Calculated properties

Calculations on Pt<sub>2</sub>Ni<sub>5</sub>Co<sub>5</sub> [C2/m] with DFT-r2SCAN yield a zz component of the Pt electric-field-gradient tensor in its principal axis system of 5.61 ×10²¹ V/m² and a quadrupole asymmetry parameter for platinum of 0.08.